We ran r²SCAN+rVV10 on Yb₂Se₃ [#70] and found that its interband ε2 (2 eV) is 1.4.

We ran r²SCAN+U on CoEu₂BaO₅ [#71] and found that its interband ε2 (3 eV) is 0.49 and its interband ε2 (5 eV) is 1.6.